crystal, case, functional, remark, result
(111)-oriented silicon in which every top surface atom carries one H atom, "etch step (*Si)SiH2F + H2O(g) → *SiH + SiH2F(OH)(g) (H2O breaking the last Si-Si back bond), 1.15 nm² cell", transition-state theory on HSE06-D3(BJ)//r2SCAN+rVV10, r2SCAN+rVV10 missed its lab check on barriers, "log10 of the rate of crossing the barrier in s⁻¹ (from the gas at 1 Torr, per free site, 25 °C) -14.7; log10 of the rate of crossing the barrier in s⁻¹ (from the gas at 1 Torr, per free site, 250 °C) -7.5; log10 of the rate of crossing the barrier in s⁻¹ (from the gas at 1 Torr, per free site, 600 °C) -3.6; log10 of the rate constant of crossing the barrier in s⁻¹ (from the adsorbed state, 25 °C) -8.1; log10 of the rate constant of crossing the barrier in s⁻¹ (from the adsorbed state, 250 °C) 0.0"
dissociative ionization of gaseous ScF by electron impact to form Sc⁺ + F + 2 e⁻, -, PBE0-D3(BJ)//ωB97X-D3(BJ), not checked against measurements, thermochemical threshold energy at 0 K 12.49 eV
a-InGaZnO (In:Ga:Zn = 1:3:2), "Zn atom (bonded to 5 O; to 4 O without the defect; 3.58 Å from the defect) at an O vacancy holding two H (charge +2; as one H on metal and a hydroxyl; the missing O was bonded to 1 Ga and 3 Zn; nearest metals Ga at 1.7 Å, Zn at 2.1 Å, Zn at 2.2 Å, Zn at 2.7 Å and Ga at 3.0 Å)", r²SCAN, "not checked against measurements; a learned potential made the glass; includes a lasting rearrangement of the glass; without the cell's charged background, about 0.2 eV higher per unit of positive charge; with the core hole its sign may differ", initial-state Zn 1s binding-energy shift (relative to its element's mean in the defect-free film) 0.47 eV; initial-state Zn 1s binding-energy shift (relative to the same atom without the defect) -0.07 eV
4H-CSi, "nickel interstitial, 4H polytype, neutral", HSE06, "from a small supercell, whose images affect the defect strongly", on-site force constant of Ni (softest direction) 13.5 eV/Å²; on-site force constant of Ni (intermediate direction) 13.7 eV/Å²; on-site force constant of Ni (stiffest direction) 13.7 eV/Å²